Simulation summary

Crystal & Space group & System & Functional & Remark & ²⁹Si isotropic hf coupling (Axx + Ayy + Azz)/3 [MHz] & ²⁹Si anisotropic HFCC A_aniso (A∥ = A_iso + 2A_aniso) [MHz] \\
\hline
zinc blende Si0.5Ge0.5 & F-43m, No. 216 & Ni atom occupying a Si lattice site (Ni_Si), an ordered alloy, charge -1, spin 1/2, about Cs symmetry, nucleus: Si with 4 Ge at 2.40 to 2.43 Å, 3.96 Å from the atom with the most spin, mean of 2 alike & r²SCAN on HSE06 geometries & not the lowest state that a search found; not HSE06's ground state; the isotropic part lacks core polarization & 8.18 & 1.04 \\
elemental silicon & - & complex of a substitutional Au atom and vanadium at an interstitial site, charge +1, spin 1/2, about C2v symmetry, nucleus: Si with 3 Si at 2.35 to 2.39 Å, 1 V at 2.43 Å and 1 Au at 2.46 Å, 2.43 Å from the atom with the most spin, mean of 2 alike & PBEsol on HSE06 geometries & the ground state is unsure; may be spin-contaminated; the isotropic part lacks core polarization & 24.9 & 4.55 \\